Simulation summary

| Compound | System | Method | Remark | Average dynamical charge of La, Born (transverse) [e] | Average dynamical charge of Zr, Born (transverse) [e] | Average dynamical charge of Cl, Born (transverse) [e] | Average dynamical charge of O, Born (transverse) [e] |
|---|---|---|---|---|---|---|---|
| tetragonal (P42/nmc) phase of ZrO$_2$ with cation-site La on 6.25% of cation sites and anion-site Cl on 3.12% of anion sites | fully relaxed, single Zr$_{30}$La$_2$O$_{62}$Cl$_2$ SQS | r2SCAN+rVV10 | the tetragonal cell is distorted, and is tetragonal only on average | 4.33 | 5.35 | -1.26 | -2.69 |